## CsSn2Br5 in I4/mcm, +3% uniaxial strain along [110]
PBEsol results
remark: doubtful
electron band mass: 0.40 m₀

## CsNaTlBi in R3m
HSEsol results
electron band mass: 0.32 m₀

## monoclinic Cu6V2S4TeSe3 in Cm, +1% biaxial strain in the (001) plane
r²SCAN results
remark: doubtful
electron band mass: 1.59 m₀

## chalcopyrite MgSiP2 in I-42d, -4.5% uniaxial strain along [110], other dimensions held
PBEsol results
electron band mass: 0.34 m₀